First-principles data

Crystal  Symmetry  System  Method  Remark  Result  measured
BaCu2Bi4  Cmmm  +1.6% biaxial strain in the (010) plane  TM  -  density of states within about 0.2 eV of the Fermi level 0.514 states/eV per atom  -
β-MoB  Cmcm  -  r2SCAN  -  calculated band gap 0.00 eV  band gap = 0 eV (β, metallic, no gap)
Cr3Ge (chromium germanide)  Fm-3m  -  LDA+SOC  -  magnetic moment 0.00 μB/atom  -
Pd2BiTe (palladium bismuth telluride)  P-6m2  +2.4% axial strain along [1-100] at fixed cross-section  PBEsol  -  density of states within about 0.2 eV of the Fermi level 0.530 states/eV per atom; mean Fermi velocity 5.718 10⁵ m/s; energy relative to the unstrained cell 5.269 meV/atom; uniaxial stress, positive in tension 3.171 GPa  -
Y3InTe6  R3m  -  r²SCAN+D3(BJ)  -  electron effective mass 0.41 m_e  -
YTiNbIr2  I-4m2  -  HSE03  -  lowest optical phonon at the zone centre (negative if imaginary) 105.4 cm⁻¹  -
ScBi3Al2O9 (scandium bismuth aluminum oxide)  C2/m  -  PBEsol  doubtful  electron effective mass 0.27 m_e  -
GaAl5Sb5As  P1  -  PET-OMAD-S+D3(BJ) (machine-learned potential)  without LO-TO splitting  highest zone-center phonon 346 cm-1  -
Al2Ga2Te5Se  P1  -  r2SCAN  -  hole mass (harmonic mean over directions) 0.397 m_e  -
Sc6CoNi  Pmmm  +2.4% uniaxial strain along [010]  PBEsol  -  longest distance from Sc to its first shell of neighbours 3.292 Å; mean transverse strain -0.872 %  -
Al4InAs4Sb  I-4m2  +2.4% biaxial strain parallel to (001)  HSE06  -  calculated smallest direct gap 1.581 eV; energy relative to the unstrained cell 8.890 meV/atom; mean in-plane stress, positive in tension 2.338 GPa  -
intermetallic TaCo2Al5  I4/mmm  -  PBEsol  -  formation energy -0.46 eV/atom  -